Crystal	Symmetry	Functional	Average nearest-neighbor distance around As (CN = 4) [Å]
BaHfAs₂O₈	#12	HSE06	1.686
Ga₂AlAsP₂	#20	PBEsol	2.438
In₂Ga₆AsP₃Sb₄	#42	HSE06	2.573
InGaAsP	#1	HSE06	2.549